Simulation summary

compound	space group	case	method	remark	result
Fe3PtNi	P4mm, no. 99	-	PBEsol	-	spin polarisation near the Fermi level -41.72 %; largest spin moment on one atom 2.772 μB
MnGaGe	P4/nmm	+1% biaxial strain in the (100) plane	PBE	doubtful	spin polarisation near the Fermi level -3.31 %
Sr2TiRuO6	P4/mmm	-	PBEsol	doubtful	spin polarisation near the Fermi level 18.52 %; largest spin moment on one atom 0.343 μB
Fe4Co	Fmmm, no. 69	+6.75% shear strain between [100] and [010]	PBEsol	-	spin polarisation near the Fermi level 0.78 %; largest spin moment on one atom 2.375 μB; energy relative to the unstrained cell 18.36 meV/atom; shear stress 8.402 GPa
ordered Co2Si0.75Ge0.25	Pm, no. 6	-3% uniaxial strain along [010]	PBEsol	-	spin polarisation near the Fermi level -4.87 %; largest spin moment on one atom 0.273 μB; energy relative to the unstrained cell 8.983 meV/atom; uniaxial stress, positive in tension -8.877 GPa
Tl2MnCoBr6	P-3m1, no. 164	-	PBE	doubtful	spin polarisation near the Fermi level -61.67 %
VReS2Te2	P-6m2	at 1 GPa	LDA	-	spin polarisation near the Fermi level -16.28 %
VRu2NbO8	Pm, no. 6	on the lattice of VTa2NbO8	PBEsol	-	spin polarisation near the Fermi level 11.45 %
Fe2Co3Ni3	P-4m2, no. 115	-	LDA	-	spin polarisation near the Fermi level -29.83 %; largest spin moment on one atom 2.567 μB
Rb2CrF6	Fm-3m	+2% biaxial strain in the (001) plane	PBE	-	spin polarisation near the Fermi level 100 %; largest spin moment on one atom 1.879 μB; energy relative to the unstrained cell 1.277 meV/atom; mean in-plane stress, positive in tension 0.531 GPa
TiSi2C2Sn	P3m1, no. 156	-	vdW-DF	doubtful	spin polarisation near the Fermi level 30.23 %
ZrVN2	P4/mmm, no. 123	-	r²SCAN	doubtful	spin polarisation near the Fermi level 48.65 %; largest spin moment on one atom 1.791 μB